SnAu2F8 in P-1; rVV10 (remark: doubtful); mean electron mass: 4.32 electron masses